DFT results

We ran Boltzmann equation in PET-OMat, on a structure that the potential relaxed and DFT didn't on TmAuS2 (R-3m) (temperature: 300) and found that its mean lattice thermal conductivity at 300 K by the Boltzmann equation in a learned potential is 5.09 W/(m K), its lattice thermal conductivity in its best direction at 300 K by the Boltzmann equation in a learned potential is 6.70 W/(m K), its lattice thermal conductivity in its worst direction at 300 K by the Boltzmann equation in a learned potential is 4.28 W/(m K), its ratio of the best direction's lattice thermal conductivity to the worst's at 300 K by the Boltzmann equation in a learned potential is 1.57, its mean lattice thermal conductivity with one isotope of each element at 300 K by the Boltzmann equation in a learned potential is 5.10 W/(m K) and its mean width of the phonons, as a share of their frequency, at 300 K by the Boltzmann equation in a learned potential is 1.8 %.
We ran Boltzmann equation in PET-MAD, on a structure that the potential relaxed and DFT didn't on trigonal CrBe3O6 (P31m) (temperature: 300) and found that its mean lattice thermal conductivity at 300 K by the Boltzmann equation in a learned potential is 8.98 W/(m K), its lattice thermal conductivity in its best direction at 300 K by the Boltzmann equation in a learned potential is 9.06 W/(m K), its lattice thermal conductivity in its worst direction at 300 K by the Boltzmann equation in a learned potential is 8.94 W/(m K), its ratio of the best direction's lattice thermal conductivity to the worst's at 300 K by the Boltzmann equation in a learned potential is 1.01, its mean lattice thermal conductivity with one isotope of each element at 300 K by the Boltzmann equation in a learned potential is 9.01 W/(m K) and its mean width of the phonons, as a share of their frequency, at 300 K by the Boltzmann equation in a learned potential is 2.9 %.
We ran Boltzmann equation in PET-MAD, on a structure that the potential relaxed and DFT didn't on tetragonal TaCu2AgSe4 (P-42m) (temperature: 300) and found that its mean lattice thermal conductivity at 300 K by the Boltzmann equation in a learned potential is 1.48 W/(m K), its lattice thermal conductivity in its best direction at 300 K by the Boltzmann equation in a learned potential is 1.57 W/(m K), its lattice thermal conductivity in its worst direction at 300 K by the Boltzmann equation in a learned potential is 1.30 W/(m K), its ratio of the best direction's lattice thermal conductivity to the worst's at 300 K by the Boltzmann equation in a learned potential is 1.21, its mean lattice thermal conductivity with one isotope of each element at 300 K by the Boltzmann equation in a learned potential is 1.48 W/(m K) and its mean width of the phonons, as a share of their frequency, at 300 K by the Boltzmann equation in a learned potential is 3.2 %.
We ran Boltzmann equation in PET-MAD, on a structure that the potential relaxed and DFT didn't on Li2GeS3 (Cmc21) (temperature: 300) and found that its mean lattice thermal conductivity at 300 K by the Boltzmann equation in a learned potential is 5.70 W/(m K), its lattice thermal conductivity in its best direction at 300 K by the Boltzmann equation in a learned potential is 7.09 W/(m K), its lattice thermal conductivity in its worst direction at 300 K by the Boltzmann equation in a learned potential is 4.37 W/(m K), its ratio of the best direction's lattice thermal conductivity to the worst's at 300 K by the Boltzmann equation in a learned potential is 1.62, its mean lattice thermal conductivity with one isotope of each element at 300 K by the Boltzmann equation in a learned potential is 5.81 W/(m K) and its mean width of the phonons, as a share of their frequency, at 300 K by the Boltzmann equation in a learned potential is 1.5 %.
When CsInC2O6 (R-3c) (temperature: 300) is calculated with Boltzmann equation in PET-MAD, on a structure that the potential relaxed and DFT didn't, the mean lattice thermal conductivity at 300 K by the Boltzmann equation in a learned potential is 1.25 W/(m K), the mean lattice thermal conductivity with one isotope of each element at 300 K by the Boltzmann equation in a learned potential is 1.26 W/(m K), the mean width of the phonons, as a share of their frequency, at 300 K by the Boltzmann equation in a learned potential is 4.7 %, the share of the lattice thermal conductivity that is tunnelling between modes at 300 K by the Boltzmann equation in a learned potential is 22 %, the share of the heat-carrying phonons' scattering that is by four-phonon collisions at 300 K by the Boltzmann equation in a learned potential is 21 % and the free path beyond which half of the heat is carried at 300 K by the Boltzmann equation in a learned potential is 10.0 nm.
We ran Boltzmann equation in PET-MAD, on a structure that the potential relaxed and DFT didn't on trigonal ScCdLiF6 (P-31c) (temperature: 300) and found that its mean lattice thermal conductivity at 300 K by the Boltzmann equation in a learned potential is 2.46 W/(m K), its lattice thermal conductivity in its best direction at 300 K by the Boltzmann equation in a learned potential is 3.08 W/(m K), its lattice thermal conductivity in its worst direction at 300 K by the Boltzmann equation in a learned potential is 2.15 W/(m K), its ratio of the best direction's lattice thermal conductivity to the worst's at 300 K by the Boltzmann equation in a learned potential is 1.43, its mean lattice thermal conductivity with one isotope of each element at 300 K by the Boltzmann equation in a learned potential is 2.47 W/(m K) and its mean width of the phonons, as a share of their frequency, at 300 K by the Boltzmann equation in a learned potential is 5.6 %.
When monoclinic Cu2LaTl3Te4 (C2/m) (temperature: 300) is calculated with Boltzmann equation in PET-MAD, on a structure that the potential relaxed and DFT didn't, the mean lattice thermal conductivity at 300 K by the Boltzmann equation in a learned potential is 0.33 W/(m K), the lattice thermal conductivity in its best direction at 300 K by the Boltzmann equation in a learned potential is 0.47 W/(m K), the lattice thermal conductivity in its worst direction at 300 K by the Boltzmann equation in a learned potential is 0.24 W/(m K), the ratio of the best direction's lattice thermal conductivity to the worst's at 300 K by the Boltzmann equation in a learned potential is 1.98, the mean lattice thermal conductivity with one isotope of each element at 300 K by the Boltzmann equation in a learned potential is 0.33 W/(m K) and the mean width of the phonons, as a share of their frequency, at 300 K by the Boltzmann equation in a learned potential is 5.9 %.
We ran Boltzmann equation in PET-MAD, on a structure that the potential relaxed and DFT didn't on monoclinic BeSr2F6 (C2/c) (temperature: 300) and found that its mean lattice thermal conductivity at 300 K by the Boltzmann equation in a learned potential is 1.99 W/(m K), its lattice thermal conductivity in its best direction at 300 K by the Boltzmann equation in a learned potential is 2.35 W/(m K), its lattice thermal conductivity in its worst direction at 300 K by the Boltzmann equation in a learned potential is 1.55 W/(m K), its ratio of the best direction's lattice thermal conductivity to the worst's at 300 K by the Boltzmann equation in a learned potential is 1.51, its mean lattice thermal conductivity with one isotope of each element at 300 K by the Boltzmann equation in a learned potential is 1.99 W/(m K) and its mean width of the phonons, as a share of their frequency, at 300 K by the Boltzmann equation in a learned potential is 3.6 %.
We ran Boltzmann equation in PET-MAD, on a structure that the potential relaxed and DFT didn't on orthorhombic SnZrO4 (Cmmm) (temperature: 300, grain: 20) and found that its mean lattice thermal conductivity at 300 K by the Boltzmann equation in a learned potential is 29.36 W/(m K), its lattice thermal conductivity in its best direction at 300 K by the Boltzmann equation in a learned potential is 39.87 W/(m K), its lattice thermal conductivity in its worst direction at 300 K by the Boltzmann equation in a learned potential is 23.08 W/(m K), its ratio of the best direction's lattice thermal conductivity to the worst's at 300 K by the Boltzmann equation in a learned potential is 1.73, its mean lattice thermal conductivity with one isotope of each element at 300 K by the Boltzmann equation in a learned potential is 30.25 W/(m K) and its mean width of the phonons, as a share of their frequency, at 300 K by the Boltzmann equation in a learned potential is 1.2 %.
When hexagonal In3Er2TlO9 (P63cm) (temperature: 300) is calculated with Boltzmann equation in PET-OMat, on a structure that the potential relaxed and DFT didn't, the mean lattice thermal conductivity at 300 K by the Boltzmann equation in a learned potential is 2.41 W/(m K), the lattice thermal conductivity in its best direction at 300 K by the Boltzmann equation in a learned potential is 3.08 W/(m K), the lattice thermal conductivity in its worst direction at 300 K by the Boltzmann equation in a learned potential is 2.07 W/(m K), the ratio of the best direction's lattice thermal conductivity to the worst's at 300 K by the Boltzmann equation in a learned potential is 1.49, the mean lattice thermal conductivity with one isotope of each element at 300 K by the Boltzmann equation in a learned potential is 2.48 W/(m K) and the mean width of the phonons, as a share of their frequency, at 300 K by the Boltzmann equation in a learned potential is 3.5 %.
We ran Boltzmann equation in PET-OMat (on a structure that the potential relaxed and DFT didn't) on tetragonal VCu2LiS4 (P-42m) (temperature: 300) and found that its mean lattice thermal conductivity at 300 K by the Boltzmann equation in a learned potential is 3.80 W/(m K), its lattice thermal conductivity in its best direction at 300 K by the Boltzmann equation in a learned potential is 5.40 W/(m K), its lattice thermal conductivity in its worst direction at 300 K by the Boltzmann equation in a learned potential is 0.70 W/(m K), its ratio of the best direction's lattice thermal conductivity to the worst's at 300 K by the Boltzmann equation in a learned potential is 7.28, its mean lattice thermal conductivity with one isotope of each element at 300 K by the Boltzmann equation in a learned potential is 3.90 W/(m K) and its mean width of the phonons, as a share of their frequency, at 300 K by the Boltzmann equation in a learned potential is 4.3 %.
When KLaS2 (P63/mmc) (temperature: 300) is calculated with Boltzmann equation in PET-MAD, on a structure that the potential relaxed and DFT didn't, the mean lattice thermal conductivity at 300 K by the Boltzmann equation in a learned potential is 3.51 W/(m K), the lattice thermal conductivity in its best direction at 300 K by the Boltzmann equation in a learned potential is 4.40 W/(m K), the lattice thermal conductivity in its worst direction at 300 K by the Boltzmann equation in a learned potential is 1.71 W/(m K), the ratio of the best direction's lattice thermal conductivity to the worst's at 300 K by the Boltzmann equation in a learned potential is 2.57, the mean lattice thermal conductivity with one isotope of each element at 300 K by the Boltzmann equation in a learned potential is 3.52 W/(m K) and the mean width of the phonons, as a share of their frequency, at 300 K by the Boltzmann equation in a learned potential is 2.1 %.
When cristobalite-like BPO4 (temperature: 300) is calculated with Boltzmann equation in PET-MAD (on a structure that the potential relaxed and DFT didn't), the mean lattice thermal conductivity at 300 K by the Boltzmann equation in a learned potential is 46.30 W/(m K), the lattice thermal conductivity in its best direction at 300 K by the Boltzmann equation in a learned potential is 48.80 W/(m K), the lattice thermal conductivity in its worst direction at 300 K by the Boltzmann equation in a learned potential is 41.2 W/(m K), the ratio of the best direction's lattice thermal conductivity to the worst's at 300 K by the Boltzmann equation in a learned potential is 1.18, the mean lattice thermal conductivity with one isotope of each element at 300 K by the Boltzmann equation in a learned potential is 46.50 W/(m K) and the mean width of the phonons, as a share of their frequency, at 300 K by the Boltzmann equation in a learned potential is 0.7 %.
We ran Boltzmann equation in PET-OMat (on a structure that the potential relaxed and DFT didn't) on rhombohedral ZnLaAsO (R-3m) (temperature: 300) and found that its mean lattice thermal conductivity at 300 K by the Boltzmann equation in a learned potential is 5.00 W/(m K), its lattice thermal conductivity in its best direction at 300 K by the Boltzmann equation in a learned potential is 6.10 W/(m K), its lattice thermal conductivity in its worst direction at 300 K by the Boltzmann equation in a learned potential is 2.80 W/(m K), its ratio of the best direction's lattice thermal conductivity to the worst's at 300 K by the Boltzmann equation in a learned potential is 2.20, its mean lattice thermal conductivity with one isotope of each element at 300 K by the Boltzmann equation in a learned potential is 5.00 W/(m K) and its mean width of the phonons, as a share of their frequency, at 300 K by the Boltzmann equation in a learned potential is 2.8 %.
When CuAu-ordered InCuS2 (temperature: 300) is calculated with Boltzmann equation in PET-MAD, on a structure that the potential relaxed and DFT didn't, the mean lattice thermal conductivity at 300 K by the Boltzmann equation in a learned potential is 7.85 W/(m K), the lattice thermal conductivity in its best direction at 300 K by the Boltzmann equation in a learned potential is 8.39 W/(m K), the lattice thermal conductivity in its worst direction at 300 K by the Boltzmann equation in a learned potential is 6.77 W/(m K), the ratio of the best direction's lattice thermal conductivity to the worst's at 300 K by the Boltzmann equation in a learned potential is 1.24, the mean lattice thermal conductivity with one isotope of each element at 300 K by the Boltzmann equation in a learned potential is 7.89 W/(m K) and the mean width of the phonons, as a share of their frequency, at 300 K by the Boltzmann equation in a learned potential is 2.1 %. When InCuS2 (chalcopyrite, I-42d) is measured, the thermal conductivity is 0.037 W/(cm K), or 3.7 W/(m K).
We ran Boltzmann equation in PET-MAD, on a structure that the potential relaxed and DFT didn't on Cs3GaS3 (C2/m) (temperature: 300) and found that its mean lattice thermal conductivity at 300 K by the Boltzmann equation in a learned potential is 0.59 W/(m K), its lattice thermal conductivity in its best direction at 300 K by the Boltzmann equation in a learned potential is 0.70 W/(m K), its lattice thermal conductivity in its worst direction at 300 K by the Boltzmann equation in a learned potential is 0.48 W/(m K), its ratio of the best direction's lattice thermal conductivity to the worst's at 300 K by the Boltzmann equation in a learned potential is 1.47, its mean lattice thermal conductivity with one isotope of each element at 300 K by the Boltzmann equation in a learned potential is 0.59 W/(m K) and its mean width of the phonons, as a share of their frequency, at 300 K by the Boltzmann equation in a learned potential is 5.4 %.